First-principles data

When the S_Ru defect 4.6 Å below the Ru(10-10) surface is calculated with rev-vdW-DF2 (remark: this method missed its lab check on pure metals), the substitution energy ΔE_sub (S reservoir: H2S gas minus H2, Ru reservoir: solid Ru) is 1.87 eV.
We ran RPBE on rescaled rev-vdW-DF2 geometries on Mg substituting for one W atom at a depth of 3.1 Å in Si-terminated tetragonal WSi2(112) (remark: the same calculation in rev-vdW-DF2 missed its lab check on pure metals) and found that its energy to replace one tungsten atom with magnesium using the elemental solids as reservoirs is 2.03 eV and its segregation energy relative to the equivalent site 5.1 Å below the surface (negative if this site is favored) is -0.22 eV.
We ran rev-vdW-DF2 on the Sb_Al defect 4.7 Å below the Al(111) surface (remark: this method missed its lab check on pure metals) and found that its E_subst for Sb replacing Al, with μ(Sb) = E(SbH3, gas) − (3/2)E(H2, gas) and μ(Al) = E(solid Al) per atom is -0.46 eV.
We ran r²SCAN+rVV10 on rescaled rev-vdW-DF2 geometries on Ta in place of one W atom 1.5 Å below the W(100) surface (remark: the same calculation in rev-vdW-DF2 missed its lab check on pure metals) and found that its energy to replace one tungsten atom with tantalum using the elemental solids as reservoirs is -0.29 eV and its segregation energy relative to the equivalent site 4.6 Å below the surface (negative if this site is favored) is 0.01 eV.
When substitutional O at the Ru site 4.2 Å below the Ru/Si-terminated (110) surface of CsCl-type RuSi (O relaxes off the site) is calculated with BEEF-vdW on rescaled rev-vdW-DF2 geometries (remark: the same calculation in rev-vdW-DF2 missed its lab check on pure metals), the substitution energy ΔE_sub (O reservoir: H2O gas minus H2, Ru reservoir: solid Ru) is 3.89 eV.
We ran RPBE on rescaled rev-vdW-DF2 geometries on Ta in place of one Mo atom 0.1 Å below the Mo/Si-terminated tetragonal MoSi2(110) surface (remark: the same calculation in rev-vdW-DF2 missed its lab check on pure metals) and found that its energy to replace one molybdenum atom with tantalum using the elemental solids as reservoirs is 0.34 eV and its segregation energy relative to the equivalent site 4.6 Å below the surface (negative if this site is favored) is -0.11 eV.
When Ni in place of one Si atom 0.4 Å below the Si-terminated TaSi2(10-12) surface is calculated with RPBE on rescaled rev-vdW-DF2 geometries (remark: the same calculation in rev-vdW-DF2 missed its lab check on pure metals), the substitutional defect formation energy E_f (μ_Ni from ferromagnetic bulk Ni, μ_Si from bulk Si) is 1.04 eV and the segregation energy relative to the equivalent site 4.2 Å below the surface (negative if this site is favored) is 0.08 eV.
We ran RPBE on rescaled rev-vdW-DF2 geometries on the Hf_Cu defect 2.1 Å below the Cu(111) surface (remark: the same calculation in rev-vdW-DF2 missed its lab check on pure metals) and found that its energy to replace one copper atom with hafnium using the elemental solids as reservoirs is 0.19 eV and its segregation energy relative to the equivalent site 4.1 Å below the surface (negative if this site is favored) is -0.08 eV.
We ran RPBE on rescaled rev-vdW-DF2 geometries on Al-terminated RuAl(100) with one Ru atom 4.3 Å below the surface replaced by Nb (remark: the same calculation in rev-vdW-DF2 missed its lab check on pure metals) and found that its energy to replace one ruthenium atom with niobium using the elemental solids as reservoirs is 0.47 eV.
When the Si_Ir defect 1.8 Å below the Ir(100) surface is calculated with rev-vdW-DF2 (remark: this method missed its lab check on pure metals; the real surface reconstructs, unlike this one), the energy to replace one iridium atom with silicon using the elemental solids as reservoirs is -0.43 eV and the segregation energy relative to the equivalent site 3.8 Å below the surface (negative if this site is favored) is -0.30 eV.
We ran rev-vdW-DF2 on N in place of one Ni atom 0.1 Å below the Ni/Si-terminated NiSi(010) surface (axes b < a < c, N relaxes off the site) (remark: this method missed its lab check on pure metals) and found that its formation energy of substitutional N on the Ni site relative to NH3(g) − 3/2 H2(g) and ferromagnetic Ni(s) is 0.96 eV and its segregation energy relative to the equivalent site 5.0 Å below the surface (negative if this site is favored) is -1.74 eV.
When Sn in place of one Pt atom 1.0 Å below the Si-terminated PtSi(011) surface (axes b < a < c, Sn relaxes off the site) is calculated with r²SCAN+rVV10 on rescaled rev-vdW-DF2 geometries (remark: the same calculation in rev-vdW-DF2 missed its lab check on pure metals), the E_sub (Sn replacing Pt, solid α-Sn and solid Pt references) is 1.29 eV.
We ran rev-vdW-DF2 on Cu in place of one Ir atom 2.3 Å below the Al/Ir-terminated IrAl(110) surface (remark: this method missed its lab check on pure metals) and found that its energy to replace one iridium atom with copper using the elemental solids as reservoirs is 1.10 eV and its segregation energy relative to the equivalent site 4.4 Å below the surface (negative if this site is favored) is -0.40 eV.
When the (110) face of tantalum with one gallium atom incorporated substitutionally in its first atomic layer is calculated with RPBE on rescaled rev-vdW-DF2 geometries (remark: the same calculation in rev-vdW-DF2 missed its lab check on pure metals), the E_subst for Ga replacing Ta, with μ(Ga) = E(GaH3, gas) − (3/2)E(H2, gas) and μ(Ta) = E(solid Ta) per atom is -2.10 eV and the segregation energy relative to the equivalent site 4.6 Å below the surface (negative if this site is favored) is -0.72 eV.
When Ge in place of one Pd atom in the top plane of the Pd(100) surface is calculated with RPBE on rescaled rev-vdW-DF2 geometries (remark: the same calculation in rev-vdW-DF2 missed its lab check on pure metals), the energy to replace one palladium atom with germanium using the elemental solids as reservoirs is -1.86 eV and the segregation energy relative to the equivalent site 3.9 Å below the surface (negative if this site is favored) is -0.22 eV.
When a single B-for-Ti substitution 2.8 Å deep in the Si/Ti-terminated C54-TiSi2(131) slab (axes a < b < c, B relaxes off the site) is calculated with r²SCAN+rVV10 on rescaled rev-vdW-DF2 geometries (remark: the same calculation in rev-vdW-DF2 missed its lab check on pure metals; a host atom moved far off its site; metastable, as the impurity lies lower away from the site), the E_subst for B replacing Ti, with μ(B) = E(BH3, gas) − (3/2)E(H2, gas) and μ(Ti) = E(solid Ti) per atom is 3.28 eV.